When MoSi2 (I4/mmm) is measured, the thermal conductivity is 49 W/(m K) (ceramic, 293 K) and the thermal conductivity is 48.74 W/(m K) (293 K). We ran r2SCAN on α-moly disilicide (I4/mmm) (temperature: 300) (remark: without scattering by electrons; metallic, and in good metals electrons carry most of the heat; the lattice part leaves out scattering by electrons, so may be too high) and found that its lattice thermal conductivity in its best direction at 300 K by the Boltzmann equation in r2SCAN is 46.40 W/(m K), its mean lattice thermal conductivity with one isotope of each element at 300 K by the Boltzmann equation in r2SCAN is 53.88 W/(m K), its lattice thermal conductivity along a at 300 K by the Boltzmann equation in r2SCAN is 36.26 W/(m K), its lattice thermal conductivity along b at 300 K by the Boltzmann equation in r2SCAN is 36.26 W/(m K) and its lattice thermal conductivity along c at 300 K by the Boltzmann equation in r2SCAN is 46.40 W/(m K).
We ran r2SCAN+rVV10 on the (123) facet of AgInI4 (I-4) and found that its surface energy is 0.20 J/m2.
We ran r2SCAN on Sc3Ag4Al4 (Immm) and found that its shear modulus is 54 GPa and its Young's modulus is 136 GPa.
When LiTiO2 (I41/amd) (bands: pbesol) is calculated with PBEsol+Gutzwiller, the mass enhancement by the Gutzwiller approximation is 1.11, the electronic heat capacity coefficient γ by the Gutzwiller approximation, per formula unit is 3.1 mJ/(mol K²) and the root-mean-square local moment along one axis by the Gutzwiller approximation, on the most magnetic site is 1.328 μB.
When Mn3Fe2Si3 (P63/mcm) is calculated with PBEsol+DMFT at 600 K with a fixed double counting, paramagnetic, the paramagnet's gap by DMFT is 0.0 eV, the largest instantaneous local moment along one axis by DMFT is 2.90 μB and the paramagnet's largest lasting local moment along one axis by DMFT is 2.40 μB.
When Mn7GaN2 (P4/mmm) is calculated with r2SCAN+DMFT at 600 K with a fixed double counting, the magnetic ions' share of the states at the poorer edge of the gap by DMFT, taken as 0 if there is no gap or a wide band sets it is 0.00 % and the mean lasting moment of the Mn atoms by DMFT is 2.89 μB.
When the (310) facet of Mg3InN (Pm-3m) is calculated with r2SCAN, the surface energy is 0.96 J/m2.
We ran r2SCAN+rVV10 on Cd3TeS2 (Cc) and found that its shear modulus is 15 GPa and its Young's modulus is 42 GPa.
Experimentally, GeO2 (P42/mnm) has a density of 6.239 g/cm³ (tetragonal, 298 K) and a cohesive energy of 4.9919 eV per atom (tetragonal, 0 K). When rutile germanium oxide is calculated with r2SCAN, the density is 6.22 g/cm³ and the cohesive energy is 5.00 eV/atom.
We ran the RPA on formation and cohesion (on r2SCAN's orbitals) on HfTiRu2 (Fm-3m) and found that its cohesive energy by the RPA is 6.80 eV per atom.
We ran r2SCAN on CsK2Cu3As2 (R-3m) and found that its net moment is 0.00 μB/atom.
When NiPd4 (I4/mmm) is calculated with r2SCAN, the swelling on filling with N is 8.7 %, the mean binding energy of N in the voids is -0.70 eV, the N atoms taken up per formula unit is 1, the energy above rivals once filled with N is 120 meV per atom and the size of the change of volume for each N atom added is 6.16 Å³.
We ran r2SCAN on Sr3Ni7N4 (Immm) and found that its bulk modulus is 105 GPa.
When the (111) facet of A15 Ti3Ir is calculated with r2SCAN, the surface energy is 2.12 J/m2.
When hafnium digermanide (Cmcm) is calculated with r2SCAN, the shear modulus is 74.3 GPa and the Young's modulus is 185 GPa.
When HfZr5N6 (C2/m) is calculated with r2SCAN, the bulk modulus is 266 GPa.
We ran PBEsol+DMFT at 600 K with a fixed double counting on ZrMn4Si2 (P42/mnm) (double counting: fixed, bands: pbesol, kelvin: 600) and found that its magnetic ions' share of the states at the poorer edge of the gap by DMFT, taken as 0 if there is no gap or a wide band sets it is 0.00 %.
We ran AFQMC on cohesion (with the RPA's size correction) on PbMg2F6 (P-31m) and found that its cohesive energy by AFQMC is 4.673 eV per atom and its share of the cohesive energy that comes from correlation is 27 %.
We ran PBEsol+DMFT at 600 K with a fixed double counting, paramagnetic on ScCoAl (Cmcm) (double counting: fixed, bands: pbesol, kelvin: 600) and found that its paramagnet's gap by DMFT is 0.0 eV, its mass enhancement by DMFT is 1.36, its electronic heat capacity coefficient γ by DMFT, per formula unit is 9.8 mJ/(mol K²), its paramagnet's largest lasting local moment along one axis by DMFT is 0.33 μB and its largest instantaneous local moment along one axis by DMFT is 1.46 μB.
We ran r2SCAN on CuSe2 (Pa-3) and found that its mean voltage with Li down to 0.05 V is 1.83 V, its capacity for Li down to 0.05 V is 545 mAh/g and its change of volume with Li down to 0.05 V is 121 %.
We ran r2SCAN+rVV10 on MgSb2Te4 (R-3m) and found that its shear modulus is 20 GPa and its Young's modulus is 49 GPa.
When Mg7Al22O40 (Cm) is calculated with HSE06, the computed band gap is 5.60 eV.
When YZr3N4 (Cmmm) is calculated with r2SCAN, the shear modulus is 160 GPa and the Young's modulus is 392 GPa.
We ran r2SCAN+DMFT at 600 K with a fixed double counting, paramagnetic on Cr9CoB6 (I4/m) and found that its paramagnet's gap by DMFT is 0.0 eV, its mass enhancement by DMFT is 1.30, its electronic heat capacity coefficient γ by DMFT, per formula unit is 38.3 mJ/(mol K²), its largest instantaneous local moment along one axis by DMFT is 1.91 μB and its paramagnet's largest lasting local moment along one axis by DMFT is 0.21 μB.
When MnCo5Ga2 (P4/mmm) is calculated with r2SCAN, the net moment is 1.28 μB/atom.
When Li2SrSiSe4 (I-42m) is calculated with HSE06, the computed band gap is 2.81 eV.
We ran r2SCAN on olivine Mn2GeS4 and found that its energy of formation is -0.81 eV/atom.
We ran r2SCAN+U on the (010) facet of SrNiF4 (Cmc21) and found that its ionization energy is 7.36 eV.
When caesium chlorate (R3m) is calculated with diffusion Monte Carlo on cohesion (with LDA's fixed nodes, against r2SCAN), the correction by diffusion Monte Carlo to the cohesive energy is -0.16 eV per atom.
We ran r2SCAN+rVV10 on rubidium calcium trichloride (R-3c) and found that its energy of formation is -2.64 eV/atom.
When the (10-14) facet of KYTe2 (R-3m) is calculated with r2SCAN+rVV10, the surface energy is 0.41 J/m2.
We ran r2SCAN on Zr9O2N4 (P-3c1) and found that its shear modulus is 119 GPa and its Young's modulus is 297 GPa.